In-doped layered hexagonal AlN (33.3% of cation sites, layers held flat) (clamped to the wurtzite phase's (0001) plane at +3% biaxial strain, one quasi-random Al32In16N48 cell) was studied in r²SCAN+rVV10 (remark: not checked against measurements), where its a-axis lattice constant equals 3.339 Å and its c lattice parameter equals 4.652 Å.
La-doped layered hexagonal Al0.67Sc0.33N (16.7% of cation sites, layers held flat) (clamped to the wurtzite phase's (0001) plane at +2% biaxial strain, one quasi-random Al24Sc16La8N48 cell) was studied in r²SCAN (remark: not checked against measurements), where its a-axis lattice constant equals 3.491 Å and its c lattice parameter equals 4.749 Å.
Within HSE06, layer-ordered wurtzite AlN with dopants filling adjoining basal planes in succession (Mg on 12.5% and Hf on 12.5% of all cation sites) (stress-free, Al36Mg6Hf6N48 cell) (remark: not checked against measurements) is found to have an a-axis lattice constant of 3.180 Å and a c lattice parameter of 5.120 Å.
NaTl-type ZnLi was studied in r²SCAN, where its cell parameter a equals 6.097 Å. In experiments on it, a = 6.234 Å (B32).
Within PBEsol, Lu-doped layered hexagonal AlN (8.33% of cation sites, layers held flat) (clamped to the wurtzite phase's (0001) plane at +2% biaxial strain, one quasi-random Al44Lu4N48 cell) (remark: not checked against measurements) is found to have an a-axis lattice constant of 3.228 Å and a c lattice parameter of 4.370 Å.
Within PBEsol, perovskite PbTiO3 ((001) film at -3% biaxial strain, space group P4mm, pseudocubic axes a ≤ b) (remark: not checked against measurements; functionals give different forms of the perovskite cell) is found to have an a-axis lattice constant of 3.871 Å, a b-axis lattice constant of 3.871 Å, a unit cell parameter c of 4.227 Å, a V/f.u. of 63.35 Å3 and a mean bridging-anion bond angle between neighbouring octahedra of 165.9 degrees.
Within PBEsol, tetragonal Cu2As in P4/nmm, tetragonal is found to have a cell parameter a of 3.7494 Å and a unit-cell parameter c of 5.8411 Å. Experimentally, Cu2As (P4/nmm) has a = 3.788, c = 5.942 Å (Cu2Sb type).
Within r²SCAN, Sr- and Mo-codoped o-ZrO2 (Pca2₁), Sr at 6.25% and Mo at 6.25% of the cation sublattice (stress-free, one quasi-random Zr28Sr2Mo2O64 cell) (remark: not checked against measurements; the polar phase is strongly distorted) is found to have an a-axis lattice constant of 5.338 Å, a b lattice parameter of 5.111 Å and a c lattice parameter of 5.137 Å.
Within LDA, Lu-doped wurtzite AlN with Lu on 33.3% of cation sites ((0001) film at -3% biaxial strain, one quasi-random Al32Lu16N48 cell) (remark: not checked against measurements) is found to have an a-axis lattice constant of 3.192 Å and a c lattice parameter of 5.225 Å.
Within r²SCAN+rVV10, anatase TiO2:La,F (1 La replacing Ti, 1 F replacing O, 8-formula-unit cell) (lowest arrangement found, stress-free, space group Cm, the ideal anatase cell's axes a ≤ b) (remark: not checked against measurements; functionals give different space groups) is found to have an a-axis lattice constant of 3.770 Å, a b-axis lattice constant of 3.776 Å, a unit cell parameter c of 10.361 Å, a V/f.u. of 36.87 Å3 and a max. cell-angle deviation from 90° of 1.5 degrees.
Within r²SCAN, LuNiGa in Pnma (axes b < a < c) is found to have a cell parameter a of 6.665 Å, a b lattice parameter of 4.204 Å and a unit-cell parameter c of 7.188 Å.
wurtzite AlN alloyed with Ca and Hf at 16.7% and 16.7% of the cation sites, respectively ((0001) film at 0% biaxial strain, one quasi-random Al32Ca8Hf8N48 cell) was studied in PBEsol (remark: not checked against measurements), where its a-axis lattice constant equals 3.303 Å and its c lattice parameter equals 5.135 Å.
Within r²SCAN+rVV10, polar orthorhombic (Pca21) ZrO2 with Zn on 3.12% of the cation sites and compensating vacancies on 1.56% of the O sites ((001) film at 0% biaxial strain, one quasi-random Zr31ZnO63 cell) (remark: not checked against measurements) is found to have an a-axis lattice constant of 5.264 Å, a b lattice parameter of 5.058 Å and a c lattice parameter of 5.095 Å.
the noncentrosymmetric orthorhombic Pca2₁ polymorph of Hf0.5Zr0.5O2 ((011) film at -1% biaxial strain, one quasi-random Hf16Zr16O64 cell) was studied in r²SCAN (remark: not checked against measurements), where its a-axis lattice constant equals 5.214 Å, its b lattice parameter equals 5.052 Å and its c lattice parameter equals 5.072 Å.
wurtzite AlN with Zn on 25% of the cation sites and Hf on 25% of the cation sites (stress-free, one quasi-random Al24Zn12Hf12N48 cell) was studied in HSE06 (remark: not checked against measurements), where its a-axis lattice constant equals 3.288 Å and its c lattice parameter equals 5.059 Å.
Within r²SCAN+rVV10, perovskite SrTiO3 with 1 Ba for Sr in 4 formula units ((001) film at +2% biaxial strain, space group Pmm2, pseudocubic axes a ≤ b) (remark: not checked against measurements; functionals give different space groups; for one orientation of the dopants) is found to have an a-axis lattice constant of 4.003 Å, a b-axis lattice constant of 4.003 Å, a unit cell parameter c of 3.868 Å, a V/f.u. of 61.96 Å3 and a mean bridging-anion bond angle between neighbouring octahedra of 172.1 degrees.